Calculated properties

## Tl2Co5O10 (P-1)
r2SCAN results
net magnetic moment μ: 0.00 μB per atom

## Ba5In3HfTa3O18 (P2/m)
r2SCAN results
net magnetic moment μ: 0.00 μB per atom

## RbIr4GaAl2Ge (I4mm)
r2SCAN+rVV10 results
net magnetic moment μ: 0.00 μB per atom

## monoclinic CaGaF₅ (C2/c)
r2SCAN+rVV10 results
net magnetic moment μ: 0.00 μB per atom

## TiFeCuSb (F-43m)
r2SCAN results
net magnetic moment μ: 0.00 μB per atom

## orthorhombic Mn₃FeOs₄ (Amm2)
r2SCAN results
net magnetic moment μ: 0.03 μB per atom

## orthorhombic Ge₂Si (Imma)
r2SCAN results
net magnetic moment μ: 0.00 μB per atom

## trigonal CaMg₂Se₃ (P3̄m1)
r2SCAN+rVV10 results
net magnetic moment μ: 0.00 μB per atom

## tetragonal CaCdW₂O₈ (I4̄)
r2SCAN results
net magnetic moment μ: 0.00 μB per atom

## hexagonal W₃MoN₆ (P6₃/mcm)
PBEsol results
net magnetic moment μ: 0.00 μB per atom

## tetragonal NaSr₄O₄F (I4/m)
r2SCAN results
net magnetic moment μ: 0.00 μB per atom

## orthorhombic WMoNi₂P₄ (Pmmn)
r2SCAN results
net magnetic moment μ: 0.00 μB per atom